Y₂Au₃InAl₄ intermetallic [P4̄m2]
functional: r²SCAN
permittivity at 633 nm (ε1): 2.0
permittivity at 633 nm (ε2): 15